Simulation summary

VFeSb (space group F-43m) by WC -> Hill-averaged shear modulus G_H 62.90 GPa, polycrystalline Young's modulus (Hill) 168.8 GPa, single-crystal elastic constant C11 307.9 GPa, single-crystal elastic constant C12 112.7 GPa, single-crystal elastic constant C44 46.53 GPa
BiSb (space group R3m) by LDA -> Hill-averaged shear modulus G_H 25.02 GPa, polycrystalline Young's modulus (Hill) 63.45 GPa, single-crystal elastic constant C11 97.80 GPa, single-crystal elastic constant C12 28.32 GPa, single-crystal elastic constant C13 29.87 GPa, single-crystal elastic constant C33 53.99 GPa